First-principles data

- Ta at the fcc Cu Σ5 (210)[001] symmetric tilt GB, ground-state solute position, one solute per 0.86 nm² of boundary: r²SCAN r<sub>min</sub>(Ta–Cu) measured from the solute 2.64 Å, q<sub>Bader</sub> of the Ta solute 1.24 e, Hirshfeld magnetic moment on the Ta solute atom 0.00 μ_B, Voronoi cell volume of the Ta solute 14.1 Å³